Simulation summary

formula, functional, remark, adsorption energy from the free atom (negative if bound) [eV]
a single Ti adatom on Cu(110) under 3% of biaxial compression, DFT (PBEsol), "the same calculation in r2SCAN+rVV10 missed its lab check on metal adatoms; the adatom is metastable, as it's lower once it enters or rearranges the surface", -4.673
single Hf adatom on the Ir(100) surface, r2SCAN+rVV10, this method missed its lab check on metal adatoms, -9.186